Computed values

[r2SCAN on HSE06 geometries] α-quartz GeO2 (space group P3121, no. 152), (Al_Ge + Al_Ge) complex, charge -1, spin 1/2, about C1 symmetry, nucleus: Ge with 4 O at 1.70 to 1.75 Å, 4.35 Å from the atom with the most spin (remark: the isotropic part lacks core polarization): ⁷³Ge Fermi contact hyperfine interaction = 0.95 MHz, anisotropic ⁷³Ge hyperfine coupling constant b (A∥ = a + 2b) = -0.05 MHz
[DD-PBE0 on HSE06 geometries] diamond-cubic Ge, (v_Ge + C_Ge) complex, at the measured lattice, charge -3, spin 1/2, about Cs symmetry, nucleus: Ge with 3 Ge at 2.50 to 2.51 Å, 4.12 Å from the atom with the most spin, mean of 2 alike (remark: the isotropic part lacks core polarization): ⁷³Ge Fermi contact hyperfine interaction = -11.3 MHz, anisotropic ⁷³Ge hyperfine coupling constant b (A∥ = a + 2b) = -0.55 MHz
[DD-PBE0 on HSE06 geometries] zinc-blende Si0.5Ge0.5, Mn_Si, an ordered alloy, charge 0, spin 3/2, about C3v symmetry, nucleus: Ge with 4 Si at 2.40 to 2.41 Å, 6.05 Å from the atom with the most spin, mean of 6 alike (remark: may be spin-contaminated; sensitive to the k-mesh; the isotropic part lacks core polarization): ⁷³Ge Fermi contact hyperfine interaction = 0.35 MHz, anisotropic ⁷³Ge hyperfine coupling constant b (A∥ = a + 2b) = 0.40 MHz